Computed values

With PBEsol on r2SCAN geometries, we obtain for vacancy-mediated migration of bismuth in NbB2 (No. 191) (on the Nb sublattice, in a pair with one Nb vacancy) (remark: not checked against measurements) a binding energy of the solute–vacancy pair (positive values mean binding) of 0.36 eV.
Calculations on Sn migration by the vacancy mechanism in NbN (P-6m2) (on N's site, paired with a vacancy of N) with PBEsol on r2SCAN geometries (remark: not checked against measurements) yield a binding energy of the solute–vacancy pair (positive values mean binding) of 0.50 eV.
With RPBE on r2SCAN geometries, we obtain for vacancy-mediated migration of manganese in HfC (No. 225) (on the Hf sublattice, in a pair with one Hf vacancy) (remark: not checked against measurements) a binding energy of the solute–vacancy pair (positive values mean binding) of 1.02 eV.
With r²SCAN, we obtain for Rh migration by the vacancy mechanism in Ni2Si (Pnma) (on Ni's site, paired with a vacancy of Ni, axes b < a < c) (remark: not checked against measurements) a binding energy of the solute–vacancy pair (positive values mean binding) of 0.14 eV.
With r²SCAN, we obtain for vacancy-mediated migration of molybdenum in HfB2 (No. 191) (on the Hf sublattice, in a pair with one Hf vacancy) (remark: not checked against measurements; may not be converged with the cell's size) a binding energy of the solute–vacancy pair (positive values mean binding) of 0.57 eV.
Calculations on Os migration by the vacancy mechanism in ZrC (Fm-3m) (on Zr's site, paired with a vacancy of Zr) with RPBE on r2SCAN geometries (remark: not checked against measurements) yield a binding energy of the solute–vacancy pair (positive values mean binding) of 2.10 eV.
Calculations on vacancy-mediated migration of osmium in Pd2Si (No. 189) (on the Pd sublattice, in a pair with one Pd vacancy) with RPBE on r2SCAN geometries (remark: not checked against measurements) yield a binding energy of the solute–vacancy pair (positive values mean binding) of 0.14 eV.
With RPBE on r2SCAN geometries, we obtain for vacancy-mediated migration of iridium in NbC (No. 225) (on the C sublattice, in a pair with one C vacancy) (remark: not checked against measurements; the ideal crystal is unstable in this method) a binding energy of the solute–vacancy pair (positive values mean binding) of 0.03 eV.
With RPBE on r2SCAN geometries, we obtain for Bi migration by the vacancy mechanism in NiSi (Pnma) (on Si's site, paired with a vacancy of Si, axes b < a < c) (remark: not checked against measurements) a binding energy of the solute–vacancy pair (positive values mean binding) of 0.67 eV.
Calculations on vacancy-mediated migration of calcium in RhSi (No. 62) (Si sublattice, paired with V_Si, lattice parameters b < a < c) with r²SCAN (remark: not checked against measurements; the host rearranges differently round the pair and the lone vacancy) yield a binding energy of the solute–vacancy pair (positive values mean binding) of 1.25 eV.
With optB86b-vdW on r2SCAN geometries, we obtain for vacancy-mediated migration of tungsten in AlIr (No. 221) (on the Ir sublattice, in a pair with one Ir vacancy) (remark: not checked against measurements; may not be converged with the cell's size; a structure wasn't relaxed in its final electronic state) a binding energy of the solute–vacancy pair (positive values mean binding) of -0.30 eV.
With PBEsol on r2SCAN geometries, we obtain for vacancy-mediated migration of nickel in AlRh (No. 221) (on the Rh sublattice, in a pair with one Rh vacancy) (remark: not checked against measurements) a binding energy of the solute–vacancy pair (positive values mean binding) of 0.13 eV.
Calculations on Ca migration by the vacancy mechanism in TaN (P-62m) (on Ta's site, paired with a vacancy of Ta) with PBEsol on r2SCAN geometries (remark: not checked against measurements; may not be converged with the cell's size) yield a binding energy of the solute–vacancy pair (positive values mean binding) of -0.45 eV.
With r²SCAN, we obtain for Ni migration by the vacancy mechanism in TiSi (Pnma) (on Ti's site, paired with a vacancy of Ti, axes b < c < a) (remark: not checked against measurements) a binding energy of the solute–vacancy pair (positive values mean binding) of 0.39 eV.
Calculations on vacancy-mediated migration of sodium in IrSi (No. 62) (Si sublattice, paired with V_Si, lattice parameters b < a < c) with PBEsol on r2SCAN geometries (remark: not checked against measurements; may not be converged with the cell's size; the host rearranges differently round the pair and the lone vacancy) yield a binding energy of the solute–vacancy pair (positive values mean binding) of 0.96 eV.
With RPBE on r2SCAN geometries, we obtain for Y migration by the vacancy mechanism in Ru2Al3 (I4/mmm) (on Ru's site, paired with a vacancy of Ru) (remark: not checked against measurements) a binding energy of the solute–vacancy pair (positive values mean binding) of 0.98 eV.
With optB86b-vdW on r2SCAN geometries, we obtain for Be migration by the vacancy mechanism in Ti3SiC2 (P63/mmc) (on Si's site, paired with a vacancy of Si) (remark: not checked against measurements) a binding energy of the solute–vacancy pair (positive values mean binding) of -0.02 eV.
Calculations on vacancy-mediated migration of lithium in TiSi2 (No. 63) (on the Si site, paired with a V_Si, axes a < c < b) with r²SCAN (remark: not checked against measurements) yield a binding energy of the solute–vacancy pair (positive values mean binding) of -0.31 eV.
With optB86b-vdW on r2SCAN geometries, we obtain for vacancy-mediated migration of copper in AlSc (No. 221) (on the Sc sublattice, in a pair with one Sc vacancy) (remark: not checked against measurements; may not be converged with the cell's size) a binding energy of the solute–vacancy pair (positive values mean binding) of 0.14 eV.
Calculations on vacancy-mediated migration of yttrium in WSi2 (No. 139) (on the W sublattice, in a pair with one W vacancy) with RPBE on r2SCAN geometries (remark: not checked against measurements; may not be converged with the cell's size) yield a binding energy of the solute–vacancy pair (positive values mean binding) of 0.25 eV.
With RPBE on r2SCAN geometries, we obtain for vacancy-mediated migration of chromium in Mo2C (No. 60) (on the Mo site, paired with a V_Mo, axes a < c < b) (remark: not checked against measurements) a binding energy of the solute–vacancy pair (positive values mean binding) of 0.14 eV.
With r²SCAN, we obtain for vacancy-mediated migration of beryllium in Ni3Si (No. 221) (on the Ni sublattice, in a pair with one Ni vacancy) (remark: not checked against measurements) a binding energy of the solute–vacancy pair (positive values mean binding) of 0.03 eV.
Calculations on vacancy-mediated migration of beryllium in CoSi2 (No. 225) (on the Si sublattice, in a pair with one Si vacancy) with optB86b-vdW on r2SCAN geometries (remark: not checked against measurements) yield a binding energy of the solute–vacancy pair (positive values mean binding) of 0.04 eV.
With RPBE on r2SCAN geometries, we obtain for vacancy-mediated migration of germanium in TiRu (No. 221) (on the Ru sublattice, in a pair with one Ru vacancy) (remark: not checked against measurements) a binding energy of the solute–vacancy pair (positive values mean binding) of 0.24 eV.
With optB86b-vdW on r2SCAN geometries, we obtain for vacancy-mediated migration of osmium in MoP (No. 187) (on the P sublattice, in a pair with one P vacancy) (remark: not checked against measurements; the host rearranges differently round the pair and the lone vacancy) a binding energy of the solute–vacancy pair (positive values mean binding) of 0.99 eV.
Calculations on vacancy-mediated migration of indium in NiSi2 (No. 225) (on the Si sublattice, in a pair with one Si vacancy) with RPBE on r2SCAN geometries (remark: not checked against measurements) yield a binding energy of the solute–vacancy pair (positive values mean binding) of 0.16 eV.
With r²SCAN, we obtain for vacancy-mediated migration of zinc in TaTiN2 (No. 141) (atomically ordered alloy, impurity substituting for nitrogen and paired with a vacant nitrogen site) (remark: not checked against measurements) a binding energy of the solute–vacancy pair (positive values mean binding) of 0.32 eV.
With r²SCAN, we obtain for vacancy-mediated migration of calcium in AlOs (No. 221) (on the Al sublattice, in a pair with one Al vacancy) (remark: not checked against measurements; in the lowest pair an atom of Os has filled the Al vacancy and left its own site empty) a binding energy of the solute–vacancy pair (positive values mean binding) of 0.83 eV.
Calculations on vacancy-mediated migration of gallium in Al3Nb (No. 139) (on the Al sublattice, in a pair with one Al vacancy) with r²SCAN (remark: not checked against measurements) yield a binding energy of the solute–vacancy pair (positive values mean binding) of 0.01 eV.
With r²SCAN, we obtain for vacancy-mediated migration of iron in Mo3Si (No. 223) (on the Mo sublattice, in a pair with one Mo vacancy) (remark: not checked against measurements) a binding energy of the solute–vacancy pair (positive values mean binding) of 0.10 eV.
Calculations on Cr migration by the vacancy mechanism in Ti2CN (I41/amd) (an ordered alloy, on Ti's site, paired with a vacancy of Ti) with optB86b-vdW on r2SCAN geometries (remark: not checked against measurements) yield a binding energy of the solute–vacancy pair (positive values mean binding) of 0.16 eV.
With RPBE on r2SCAN geometries, we obtain for Zn migration by the vacancy mechanism in NbSi2 (P6222) (on Si's site, paired with a vacancy of Si) (remark: not checked against measurements) a binding energy of the solute–vacancy pair (positive values mean binding) of 0.02 eV.